Calculated properties

V₁₂MnGa₃ (space group #47) by r2SCAN meta-GGA → Drude plasma frequency 2.44 eV, Fermi-surface rms average of v_F 1.88 ×10⁵ m/s, electrical resistivity times electron MFP 17.2 ×10⁻¹⁶ Ω m², plasma frequency along the direction where it is lowest 2.27 eV, maximum plasma energy ħω_p 2.69 eV, product of resistivity and electron mean free path along the most favourable axis 14.5 ×10⁻¹⁶ Ω m²
Y₂Pd₅Ag (space group #55) by r2SCAN meta-GGA → Drude plasma frequency 4.17 eV, Fermi-surface rms average of v_F 7.98 ×10⁵ m/s, electrical resistivity times electron MFP 23.5 ×10⁻¹⁶ Ω m², plasma frequency along the direction where it is lowest 3.95 eV, maximum plasma energy ħω_p 4.29 eV, product of resistivity and electron mean free path along the most favourable axis 22.5 ×10⁻¹⁶ Ω m²